## bare Ir(111), F atom (bonded to C; one of 2 alike) of intact adsorbed CF2, coverage 0.98 per nm²
PBEsol ΔSCF on r²SCAN+rVV10 geometries results
remark: not checked against measurements
BE(F 1s) + Φ(adsorbate-free surface) − BE(F 1s, F bonded to C in CF2 gas): -4.49 eV

## non-crystalline In–Ga–Zn oxide with [In]:[Ga]:[Zn] = 1:4:1, O atom (bonded to 3 Ga at 1.84 to 1.91 Å), defect-free quenched configuration #2
HSE06 on r²SCAN geometries results
remark: such values missed their lab check; a learned potential made the glass
¹⁷O quadrupolar coupling constant C_Q: 5.81 MHz

## MgO in the rock-salt structure with Be occupying 1 of the 16 Mg sites in the cell, (001) film at -2% biaxial strain, space group Cm, pseudocubic axes a ≤ b, single domain at 0 K and fixed strain
r²SCAN+rVV10 with PBEsol's Born charges and ε∞ results
remark: this method missed its lab check; r2SCAN+rVV10 misses the rise in permittivity seen in real (Be,Mg)O films
smallest principal value of the zero-frequency dielectric tensor: 8.64
median eigenvalue of the static permittivity tensor εs: 9.40
maximum static dielectric eigenvalue ε_max: 11.9

## gas-phase negative ion formation via e⁻ + AlCl(PH3) → Al(PH3)⁻ + Cl
B2GP-PLYP-D3(BJ)//ωB97X-D3(BJ) results
remark: not checked against measurements
thermochemical threshold at 0 K: 4.61 eV

## ordered Hf0.5Zr0.5O2 [Pc, no. 7], Al-vacancy pair (AlZr–VO), polar orthorhombic phase, Hf and Zr in alternate (001) planes, charge +1, on the O site with 2 Zr at 2.04 to 2.16 Å and 1 Hf at 2.13 Å, atom: Al with 5 O at 1.82 to 1.95 Å, part of the defect
r2SCAN results
Al Bader charge q (ground state): 2.49 e

## gas-phase ion-pair formation e⁻ + [Al(NMe2)3]2 → Al(NMe2)3⁺ + Al(NMe2)3⁻ + e⁻
ωB97M-V//ωB97X-D3(BJ) results
remark: not checked against measurements
thermochemical threshold at 0 K: 9.95 eV

## O vacancy at the 180° domain boundary on the (010) plane in polar Pca2₁ HfO2, with the tetragonal pattern reversed and the polar layers in register, which is locally Pbca, charge +2, defect at (0.25, 0.25, 0.25) of the non-polar parent's cell, 4-fold O site, one defect per 53 Å² of wall, wall moving with oxygen staying in its cation tetrahedron
LDA on r²SCAN+rVV10 geometries results
remark: not checked against measurements; a lower path may be missing; a lower form on the path isn't counted; a well on the path isn't counted; uncorrected for its images' field, which can attract the wall
barrier to the wall stepping through the defect in the more favorable direction: 1.189 eV
energy barrier for the domain wall to step through the defect in the harder direction: 1.250 eV

## bare GaN(10-10), reaction AsH3(g) → AsH2* + H* (dissociative adsorption; AsH2 goes to the Ga atom and H to the N atom) at two bonded surface atoms (bare Ga and bare N), surface cell area 1.32 nm²
r²SCAN+rVV10 results
ZPE correction to the activation barrier, relative to the adsorbed state: -0.12 eV
ZPE contribution to the saddle-point energy relative to the separated reactants: -0.05 eV
zero-point vibrational contribution to ΔE_ads in the pre-reaction state: 0.07 eV
zero-point vibrational contribution to the energy of reaction, with the separated reactants as the zero of energy and the product as the final state: 0.15 eV

## adsorbed MoO(H2O)N on β-phase Mo2N(001) with a mixed Mo–N termination
RPBE//rev-vdW-DF2 results
remark: the same calculation in rev-vdW-DF2 missed its lab check
formation energy relative to Mo(s), NH3(g), H2O(g) and H2(g): -0.19 eV

## alpha-Al2O3 [R-3c], Ga on Al's site next to N on O's site, charge -1, atom: N with 3 Al at 1.82 to 1.90 Å and 1 Ga at 1.83 Å, part of the defect
r2SCAN results
N Bader charge q (ground state): -2.11 e

## an O vacancy with added 2 F near the interface of amorphous SiO2 on amorphous InGaZnO4 (model 2), 2.3 Å into the amorphous InGaZnO4 from interface 1
HISS results
remark: one site in one model; shallow levels aren't counted
equilibrium charge state over the entire bandgap of amorphous InGaZnO4: 0.00 e

## F on O's site in a stack of orthorhombic Hf0.5Zr0.5O2 between W(001) electrodes with 6.0 more O per nm², N = 7.5×10¹³ cm⁻², 2.4 Å from the electrode's outermost plane at interface 1, site with 1 W and 2 Zr bonds
PBEsol results
remark: one site in one model; only its sign was checked against measurements
ΔΦB,n (> 0 when the effective work function increases): -0.06 eV

## MgCl2(10-14) slab, reaction Mg* + 2 Cl* + 2 Hhfac(g) → Mg vacancy + Mg(hfac)2(g) + 2 HCl(g) at a top Mg atom (originally bonded to 5 Cl), surface unit cell of 1.56 nm²
ωB97M-V//r²SCAN+rVV10 results
remark: r2SCAN+rVV10 missed its lab check on which materials etch
energy of the overall reaction per atom removed: 1.93 eV

## gas-phase reaction Sn(NH2)2(NMe2)2 → Sn(NH2)2(NMe2) + NMe2
PBE0-D3(BJ) results
Sn-L bond length in the reactant (L = leaving ligand, bound through N): 2.018 Å
Wiberg-Mayer bond order to the leaving group (total): 0.78
relaxed bond force constant k_relaxed for the bond that dissociates: 266 N/m
q_Bader(leaving ligand) in the reactant: -0.55 e
unrelaxed electronic dissociation energy: 265 kJ/mol

## thermally driven atomic layer deposition of NiSi on (111)-oriented, Ni/Si-terminated NiSi via successive Ni(acac)2, SiHCl3 and H2 doses, doses: 10 Pa for 2 s then 100 Pa for 10 s then 100 Pa for 10 s, with 5 s purges, acac: acetylacetonate
a mean-field microkinetic model on RPBE//rev-vdW-DF2 (worse than guessing on published processes) results
remark: this model missed its lab check; growth from the precursor alone may be false; the model has no sink for the precursor's carbon, so any that stays limits growth; some by-products' volatility is assumed; saturation is unsure, as dense layers rebuild the surface; no growth of NiSi; that may be false, as this functional puts deposition too far uphill
net Ni deposition per ALD cycle at 400 °C: 0.00 atoms/nm²
net Si deposition per ALD cycle at 400 °C: 0.00 atoms/nm²

## cyclo[C(CH2CH3)CH2CH2CH2CH]* → cyclo[C(CH2CH3)CH2CH2CHCH]* + H* on Al/Ir-terminated IrAl(110)
harmonic transition-state theory on optB88-vdW//rev-vdW-DF2 results
remark: the same calculation in rev-vdW-DF2 missed its lab check on barriers
log10 of the forward rate constant in s⁻¹ at 200 °C: 5.3
log10 of the forward rate constant in s⁻¹ at 300 °C: 6.7
log10 of the forward rate constant in s⁻¹ at 400 °C: 7.7
log10 of the site-normalized backward rate constant in s⁻¹ at unit coverages, 300 °C: 4.2
log10 of the reaction probability per gas-surface collision at 300 °C: -1.5

## amorphous oxide of In and Zn in the atomic ratio 1:2, metal with a share of the trapped electrons at an O vacancy holding one H (charge -1; with two electrons trapped on metals)
HSE06 on r²SCAN geometries results
remark: such values missed their lab check, which had only other elements; a learned potential made the glass; most sites may ionize in a larger cell; most sites are probably less stable than at charge +1
site-averaged magnitude of C_Q for ¹¹⁵In (7 sites with In in that position): 271 MHz
¹¹⁵In nuclear quadrupole coupling constant C_Q (absolute value, minimum over 7 indium sites): 226 MHz
upper end of the range of ¹¹⁵In C_Q magnitudes at 7 indium sites: 298 MHz
site-to-site variation in the absolute ¹¹⁵In quadrupole coupling constant C_Q (1σ, 7 indium sites): 25 MHz

## SiH2SiH2 on the Si-terminated C49-TiSi2(021) surface (a < c < b)
r²SCAN+rVV10//rev-vdW-DF2 results
remark: the same calculation in rev-vdW-DF2 missed its lab check
ΔEf [SiH4(g)/H2(g) reference]: -1.74 eV

## isolated La atom dissolved in sp²-bonded a-BN, Fermi level in the centre of the gap
PBEsol on r²SCAN geometries results
remark: not checked against measurements; the glass is a bond-switching model
charge state with the lowest formation energy: 1 e

## free pair of neutral cadmium and antimony atoms, most stable electronic state found, E = 0 for the dissociated atoms
scalar-relativistic PBE0 results
remark: not checked against measurements
interaction energy at a separation of 1.4 Å: 49.46 eV
interaction energy at a separation of 1.5 Å: 32.51 eV
interaction energy at a separation of 1.6 Å: 21.47 eV
interaction energy at a separation of 1.8 Å: 9.323 eV
interaction energy at a separation of 2 Å: 3.878 eV
interaction energy at a separation of 2.2 Å: 1.469 eV

## first transition state for cleavage of the Si–O bond in the SiO2 cluster model Si(OH)3-OSi(OH)3 by HF2⁻ in aqueous solution, 3 further explicit waters, etchant at 1 mol/L, associative path; at this point: Si-F forms and H transfer
ωB97M-V/SMD//B3LYP-D4 results
WBI of the Si–O bond to the leaving group: 0.70
intrinsic atomic orbital (IAO) charge on the Si center: 1.92 e
IAO charge on the leaving O: -1.02 e
Si-F Wiberg bond order (forming bond): 0.22

## monoclinic (P21/c) ZrO2 with Gd on 6.25% of the cation sites, Sc on 6.25% of the cation sites and compensating vacancies on 3.12% of the O sites, stress-free, one quasi-random Zr28Gd2Sc2O62 cell
r²SCAN+rVV10 results
O effective coordination number: 3.4
mean bond length of oxygen atoms: 2.143 Å

## cubic indium(III) phosphide [F-43m, no. 216], Si interstitial (Si(i))
HSE06 results
remark: a lower state may be missing; a charge may not be stable; the guest may have taken a host atom's site; this method missed its lab check
(4+/2+) CTL above the VBM: 0.02 eV
(4+/2+) CTL below the CBM: 1.40 eV

## HiPr-amd adsorbed on Co/Si-terminated CoSi2(110), HiPr-amd: N,N'-diisopropylacetamidine
rev-vdW-DF2 results
remark: this method missed its lab check
adsorption energy (negative values indicate binding): -1.73 eV
ΔE_form with CH4, NH3 and H2 gases as the energy reference: 4.97 eV